{"compound": "K6Cu2O5 (potassium copper oxide)", "space_group": "C2/m, monoclinic", "method": "r2SCAN+U", "avg. Bader vol. (K) [Å3]": 20.8, "avg. Bader vol. (Cu) [Å3]": 16.7, "avg. Bader vol. (O) [Å3]": 18.5}
{"compound": "intermetallic ZrSn2", "space_group": "P6_222, hexagonal", "method": "r2SCAN", "unscreened Drude plasma frequency ħω_p [eV]": 4.37, "minimum unscreened ħω_p over polarizations [eV]": 4.11, "lowest volume plasmon energy Ep [eV]": 15.35, "fraction of incident sunlight absorbed by an opaque specimen [%]": 42, "visible light transmittance of a 10 nm film [%]": 18, "width of the energy range where the principal components of Re ε differ in sign [eV]": 0.00}
{"compound": "KNO3 phase IV", "experiment": "formation enthalpy -493 kJ/mol, or -1.02 eV/atom (298 K)", "method": "r2SCAN", "formation enthalpy [eV per atom]": -1.04}
{"compound": "K2CaMgP2", "space_group": "Ibam", "method": "r2SCAN with spin–orbit coupling", "hole-band spin splitting [meV]": 0.00, "linear-in-k valence-band spin-splitting parameter [eV Å]": 0.00, "conduction-band spin splitting [meV]": 0.00, "SOC-induced spin-splitting parameter α (conduction band) [eV Å]": 0.00}
{"compound": "intermetallic HfCrFeAl", "space_group": "F-43m, cubic", "method": "r2SCAN", "avg. Bader vol. (Hf) [Å3]": 14.1, "avg. Bader vol. (Cr) [Å3]": 15.4, "avg. Bader vol. (Fe) [Å3]": 17.9, "avg. Bader vol. (Al) [Å3]": 11.4}
{"compound": "CsH4I2N", "space_group": "I4_1/amd, tetragonal", "method": "r2SCAN+rVV10 shifted to the HSE06 gap", "long-wavelength refractive index": 1.71, "optical permittivity ε_opt": 2.93, "index of refraction n for 589 nm light": 1.75, "Δn (long-wavelength limit)": 0.013, "birefringence Δn at 589 nm": 0.013, "Abbe no.": 26}
{"compound": "intermetallic SrCa5Ga6", "space_group": "Cmmm, orthorhombic", "method": "r2SCAN", "avg. Bader vol. (Sr) [Å3]": 20.1, "avg. Bader vol. (Ca) [Å3]": 15.0, "avg. Bader vol. (Ga) [Å3]": 34.3}
{"compound": "intermetallic ScMgAu2Ga2", "space_group": "P-3m1, trigonal", "method": "r2SCAN", "electron occupation of the 4p subshell per gallium atom": 2.8, "mean energy of the filled gallium 4p states measured from the Fermi level [eV]": -3.22}
{"compound": "intermetallic TiAgZn", "space_group": "P4/nmm, tetragonal", "method": "r2SCAN", "width of the energy range where the principal components of Re ε differ in sign [eV]": 0.00, "average interband dielectric loss factor ε″ over the 800–2500 nm band": 52}
{"compound": "YAgSn2S4 (yttrium silver tin sulfide)", "space_group": "P2/m, monoclinic", "method": "r2SCAN", "C46 [GPa]": 7.6}
{"compound": "BaZnAlGe2 (barium zinc aluminum germanide)", "space_group": "I-4m2, tetragonal", "method": "r2SCAN", "⟨q_Bader⟩(Ba) [e]": 1.28, "⟨q_Bader⟩(Zn) [e]": 0.12, "⟨q_Bader⟩(Al) [e]": 1.56, "⟨q_Bader⟩(Ge) [e]": -1.48}
{"compound": "intermetallic Ag9GaAl2", "space_group": "P4/mmm, tetragonal", "method": "r2SCAN", "worst-axis resistivity scaling figure of merit ρ0 × λ [×10⁻¹⁶ Ω m²]": 9.90}
{"compound": "O5PVZn", "space_group": "C2/c, monoclinic", "method": "r2SCAN+U", "ρ [g/cm3]": 4.11}
{"compound": "FePdCl6 (iron palladium chloride)", "space_group": "C2/c, monoclinic", "method": "r2SCAN+U+rVV10", "effective electron mass in the b direction [m_0]": 6.6, "electron effective mass at 2° from the normal to the bc plane [m_0]": 27}
{"compound": "SrYGaS4 (strontium yttrium gallium sulfide)", "space_group": "P2_1/m, monoclinic", "method": "r2SCAN with spin–orbit coupling", "hole-band spin splitting [meV]": 0.00, "linear-in-k valence-band spin-splitting parameter [eV Å]": 0.00, "conduction-band spin splitting [meV]": 0.00, "SOC-induced spin-splitting parameter α (conduction band) [eV Å]": 0.00}
{"compound": "Hf3NbN", "space_group": "Pm-3m", "method": "r2SCAN", "imaginary part of the dielectric constant due to interband transitions at 3 eV": 15, "imaginary part of the dielectric constant due to interband transitions at 5 eV": 6.8}